First-principles data

According to ωB97M-V//ωB97X-D3(BJ), the dissociation of an isolated COBr₂ molecule into CBr₂ and O⁻ upon capture of a free electron (remark: not checked against measurements) has a minimum energy thermochemically required for the reaction at 0 K of 5.84 eV. According to B2GP-PLYP-D3(BJ)//ωB97X-D3(BJ), dissociative electron attachment to gas-phase GeF₃Cl yielding GeF₂Cl⁻ + F (remark: not checked against measurements) has a minimum energy thermochemically required for the reaction at 0 K of 1.45 eV. According to B2GP-PLYP-D3(BJ)//ωB97X-D3(BJ), the gas-phase ion-pair dissociation e⁻ + CHBr → CBr⁺ + H⁻ + e⁻ (remark: not checked against measurements; a ground state's spin is unsure) has a minimum energy thermochemically required for the reaction at 0 K of 11.53 eV. At the ωB97M-V//ωB97X-D3(BJ) level, the gas-phase dissociative ionization e⁻ + TaCl5(thf) → TaCl5 + THF⁺ + 2 e⁻ (thf: tetrahydrofuran) (remark: not checked against measurements) shows a minimum energy thermochemically required for the reaction at 0 K of 10.38 eV. At the B2GP-PLYP-D3(BJ)//ωB97X-D3(BJ) level, the gas-phase dissociative electron attachment e⁻ + CoS2 → CoS⁻ + S (remark: not checked against measurements; a ground state's spin is unsure) shows a minimum energy thermochemically required for the reaction at 0 K of 0.82 eV. At the ωB97M-V//ωB97X-D3(BJ) level, the gas-phase dissociative electron attachment e⁻ + SiF3(NMe2) → SiF2(NMe2)⁻ + F (remark: not checked against measurements) shows a minimum energy thermochemically required for the reaction at 0 K of 5.11 eV. According to B2GP-PLYP-D3(BJ)//ωB97X-D3(BJ), the gas-phase ion-pair formation e⁻ + BCl2(OEt) → BCl2⁻ + OEt⁺ (rearranged) + e⁻ (remark: not checked against measurements) has a minimum energy thermochemically required for the reaction at 0 K of 10.87 eV. At the ωB97M-V//ωB97X-D3(BJ) level, the gas-phase dissociative electron attachment e⁻ + In(allyl)Me → In(allyl)⁻ + CH3 (remark: not checked against measurements) shows a minimum energy thermochemically required for the reaction at 0 K of 0.71 eV. According to PBE0-D3(BJ)//ωB97X-D3(BJ), the gas-phase dissociative ionization e⁻ + GaMe(OH2) → GaMe + H2O⁺ + 2 e⁻ (remark: not checked against measurements) has a minimum energy thermochemically required for the reaction at 0 K of 12.61 eV. At the ωB97M-V//ωB97X-D3(BJ) level, the gas-phase dissociative electron attachment e⁻ + MoBr(CO)3 → MoBr(CO)2⁻ + CO (remark: not checked against measurements) shows a minimum energy thermochemically required for the reaction at 0 K of -0.65 eV. At the PBE0-D3(BJ)//ωB97X-D3(BJ) level, the gas-phase ion-pair formation e⁻ + Ru(tBu-dad) → Ru⁺ + tBu-dad⁻ + e⁻ (tBu-dad: 1,4-di-tert-butyl-1,4-diazabutadiene) (remark: not checked against measurements; a ground state's spin is unsure; an atom's spin-orbit lowering may be too small) shows a minimum energy thermochemically required for the reaction at 0 K of 9.41 eV. At the B2GP-PLYP-D3(BJ)//ωB97X-D3(BJ) level, the gas-phase dissociative ionization e⁻ + AuCl(N2) → AuCl + N2⁺ + 2 e⁻ (remark: not checked against measurements) shows a minimum energy thermochemically required for the reaction at 0 K of 16.85 eV.